First-principles data

At the rev-vdW-DF2//r2SCAN+rVV10 level, the reaction [C6H5FN]* + HfCl4 → Cl* + [C6H5FN]HfCl3 at a full inhibitor layer of FC6H4NH2 (bound by FC6H4NH2 + OH* → C6H5NF* + H2O; 3.3 per nm²), less one molecule per cell, on a-HfO2 (6.7 OH/nm²) (A = 1.19 nm² per cell) (remark: not checked against measurements; in the adsorbed product the ligand only bridges to the surface; one patch of a glass that a learned potential made) shows a ΔE_rxn (separated reactants → adsorbed products) of -1.38 eV.